Calculated properties

At the SevenNet-l3i5 (machine-learned potential) level, MgZn5Se4Te2 (P31m) shows a ΔE_f of -0.70 eV/atom.
According to OFR2, ordered Cs0.5Rb0.25K0.25H (No. 65) has a ΔE_f of -0.22 eV/atom.
At the r2SCAN level, MnIrRhSn (No. 47) (remark: not the ground state) shows a ΔE_f of -0.41 eV/atom.
At the r2SCAN+D3(BJ)-ATM level, BaSb2Bi (No. 12) shows a ΔE_f of -0.60 eV/atom.
According to WC, YTaN2O (No. 46) (remark: doubtful: it includes the strain energy of another functional's geometry) has a ΔE_f of -2.26 eV/atom.
According to HSE06, NbV3C4 (No. 47) (remark: doubtful: it includes the strain energy of another functional's geometry) has a ΔE_f of -0.54 eV/atom.
According to vdW-DF3-opt1, GaAlNSb (No. 115) has a ΔE_f of -0.21 eV/atom.
At the PBEsol level, potassium phosphide (No. 194) shows a ΔE_f of -0.23 eV/atom.
According to r2SCAN, ZrFe4Pd (F-43m) has a ΔE_f of -0.17 eV/atom.
According to PBEsol, BaAs2B2O7 (R32) has a ΔE_f of -2.19 eV/atom.
At the HSE06 level, CsVOBr3Cl (No. 1) shows a ΔE_f of -1.58 eV/atom.
According to PBEsol, Hf2TaNbC4 (I4/mmm) has a ΔE_f of -0.84 eV/atom.
According to PET-MAD-S 1.6 (machine-learned potential), ordered In0.2Sc0.2Al0.6N (No. 160) has a ΔE_f of -1.27 eV/atom.
At the HSE06 level, GaAlTe3 (No. 155) (remark: doubtful: it includes the strain energy of another functional's geometry) shows a ΔE_f of -0.32 eV/atom.
At the HSE06 level, Pd3InSnSe2 (No. 166) shows a ΔE_f of -0.55 eV/atom.
According to rSCAN, MoPt (No. 129) has a ΔE_f of -0.22 eV/atom.